DFT results

PBEsol gives A15 Nb3Sn a DOS near E_F (about ±0.2 eV) of 1.490 states/eV per atom.